First-principles data

Al$_3$InBAs$_5$ [Cm, monoclinic] | vdW-DF | hole conductivity effective mass (directional harmonic mean): 0.206 m_e
C$_{12}$H$_{14}$Cl$_4$N$_4$O$_2$Pt [P$\bar{1}$, triclinic], at 4.5 GPa | HSE06+D3(BJ) (remark: doubtful) | hole conductivity effective mass (directional harmonic mean): 5.273 m_e
layered perovskite TiSr$_2$O$_4$, +1.5% (001) biaxial strain, out-of-plane dimension fixed | vdW-DF-cx | hole conductivity effective mass (directional harmonic mean): 1.484 m_e | ΔE vs. the undeformed cell: 5.891 meV atom⁻¹ | ⟨σ$_∥$⟩ (tension positive): 4.537 GPa
monoclinic NbFeO$_4$ [P2/c, monoclinic], +1% (001) biaxial strain | DFT-r2SCAN (remark: doubtful) | hole conductivity effective mass (directional harmonic mean): 1.797 m_e
Zn$_4$Mg$_3$S$_5$Se$_2$ [R3m, rhombohedral] | DFT-r2SCAN | hole conductivity effective mass (directional harmonic mean): 0.716 m_e
α-tetrathiafulvalene (C$_6$H$_4$S$_4$), at 1 GPa | rVV10 | hole conductivity effective mass (directional harmonic mean): 1.853 m_e
ZrHfSiO$_6$ [I4mm, tetragonal], in the HfZrTiO$_6$ lattice | DFT-r2SCAN (remark: doubtful) | hole conductivity effective mass (directional harmonic mean): 1.053 m_e
ordered Sn$_{0.5}$Ge$_{0.5}$O$_2$ [Cmmm, orthorhombic] | DFT-r2SCAN | hole conductivity effective mass (directional harmonic mean): 1.374 m_e
LaRb$_2$SbTe$_3$S [Pm, monoclinic] | DFT-HSE06 (remark: doubtful) | hole conductivity effective mass (directional harmonic mean): 0.679 m_e
wurtzite CdSe, -2.4% axial strain in the [1$\bar{1}$00] direction | DFT-r2SCAN | hole conductivity effective mass (directional harmonic mean): 0.276 m_e | ΔE vs. the undeformed cell: 2.148 meV atom⁻¹ | uniaxial tensile stress (negative in compression): -0.965 GPa; vs experiment: unstrained CdSe (P63mc): hole mass = 0.6 m_e (density-of-states)
RaP2O6 [P-31m] | DFT-PBEsol (remark: doubtful) | hole conductivity effective mass (directional harmonic mean): 2.389 m_e
ordered Hf$_{0.75}$Zr$_{0.25}$S$_2$ [R$\bar{3}$m, rhombohedral], +3.6% [1$\bar{1}$00] uniaxial strain, lateral dimensions fixed | optB88-vdW | hole conductivity effective mass (directional harmonic mean): 0.869 m_e
Ge$_2$PbCl$_7$F [Cm, monoclinic], in the Ge$_2$SnCl$_7$F lattice | rev-vdW-DF2 | hole conductivity effective mass (directional harmonic mean): 1.368 m_e
MgZnMo$_2$O$_8$ (magnesium zinc molybdenum oxide) [P2, monoclinic], +1.5% [010]/[001] shear strain | DFT-PBEsol (remark: doubtful) | hole conductivity effective mass (directional harmonic mean): 2.294 m_e
PbCa$_3$O$_4$ (lead calcium oxide) [Pm$\bar{3}$m, cubic] | DFT-PBEsol | hole conductivity effective mass (directional harmonic mean): 0.106 m_e | Hill shear modulus: 62.86 GPa | VRH Young's modulus: 158.5 GPa | C$_{11}$: 206.7 GPa | C$_{12}$: 62.28 GPa
Ba$_3$As$_2$P [P$\bar{6}$2m, hexagonal] | AM05 | hole conductivity effective mass (directional harmonic mean): 0.626 m_e